DFT results

When a neutral vacancy on the fluorine sublattice (site 1 of 3) in magnesium gold fluoride (MgAuF5) in P-1 (28-atom cell) is calculated with WC (remark: doubtful: a missing or small moment may come from starting with too little spin, or none), the net spin moment of the cell is 0.000 μB and the largest spin moment on one atom is 0.000 μB.